Computed values

Crystal, Space group, Case, Method, Surface energy [J/m2]
Pt2BiSb, P-6m2, (10-10) surface, r²SCAN+rVV10, 0.85
Bi3AsS3, P21/m, (10-3) surface, r²SCAN+rVV10, 0.38
Ir2Bi2O7 pyrochlore, -, (110) surface, r²SCAN+rVV10, 1.56
Si5O(PO4)6, R-3, (2-1-16) surface, r2SCAN, 1.19
Ga2Ta, "Cmcm, No. 63", (151) surface, r2SCAN, 1.73
SnRhMg3, "Cmcm, No. 63", (113) surface, PBEsol, 1.05
Ca3Al2O6, I4/mmm, (001) surface, r²SCAN+rVV10, 1.17
Rh2Ni, "Immm, No. 71", (001) surface, r2SCAN, 2.35
Pd9ZnSb2, P4/mmm, (113) surface, r2SCAN, 1.21
L12 Al3Hf, "Pm-3m, No. 221", (111) surface, r2SCAN, 1.08
MoSc2O6, "P321, No. 150", (10-10) surface, r²SCAN+rVV10, 1.30
Cu3Mo2O8(OH)2, P-1, (01-1) surface, r²SCAN+U, 0.39
InSb15Br48, "Cm, No. 8", (13-1) surface, r²SCAN+rVV10, 0.16
Nd2Sn2O7, Fd-3m, (110) surface, r2SCAN, 1.38
Bi8Ni3Y4, "P-42m, No. 111", "(101) surface, spin polarization neglected", r²SCAN+rVV10, 0.99
Nb3Si, "I-4, No. 82", (130) surface, r2SCAN, 2.49